Calculated properties

crystal; space group; case; method; remark; on-site spring constant k_min of fluorine in the most compliant direction [eV/Å²]; F self-force constant in the principal direction of intermediate stiffness [eV/Å²]; on-site spring constant k_max of fluorine in the direction of greatest stiffness [eV/Å²]
c-boron nitride; -; substitutional F on the N site (F(N)), charge-neutral; DFT-r2SCAN; rough, as a distortion around the defect is nearly unstable; 4.5; 4.5; 6.9
rutile stannic oxide; P42/mnm, #136; substitutional F on the O site (F(O)), in the q = +1 charge state; DFT-r2SCAN; -; 3.1; 6.4; 11.7